Simulation summary

Task: estimate the r²SCAN on HSE06 geometries result for Ag on the Zn site (Ag_Zn) in zincite (zinc oxide) (charge +1, spin 1, about Cs symmetry, nucleus: Zn with 4 O at 1.95 to 2.01 Å, 3.41 Å from the atom with the most spin, mean of 2 alike).
Answer: zinc-67 nuclear quadrupole coupling constant (NQCC) 8.69 MHz and spin density integrated over the atom's Voronoi cell 0.009 electrons

Task: estimate the DD-PBE0 on HSE06 geometries result for Zn on In's site in InGaZnO4 (P2/m) (Ga and Zn ordered in rows, charge 0, spin 1/2, on the In site with 6 O at a mean 2.19 Å, about C2h symmetry, nucleus: Zn with 4 O at 1.97 to 2.00 Å, 2.0 Å from the atom with the most spin, mean of 4 alike).
Answer: zinc-67 nuclear quadrupole coupling constant (NQCC) 6.17 MHz and spin density integrated over the atom's Voronoi cell 0.006 electrons